Simulation summary

r2SCAN gives NiAgIn4 in P4/mmm a nearest neighbours (Ni–In) of 2.68 Å and a nearest neighbours (Ag–In) of 2.85 Å.
r²SCAN+U predicts that CuMn2O4 in Imma has a nearest neighbours (Mn–O) of 1.93 Å and a nearest neighbours (Cu–O) of 1.97 Å.
r2SCAN predicts that Sr$_2$AuRhO$_6$ in C2/m has a nearest neighbours (Rh–O) of 1.86 Å, a nearest neighbours (Au–O) of 2.00 Å and a nearest neighbours (Sr–O) of 2.46 Å.
r2SCAN predicts that CaMn$_3$Al$_9$ in C2/m has a nearest neighbours (Mn–Al) of 2.55 Å and a nearest neighbours (Ca–Al) of 3.13 Å.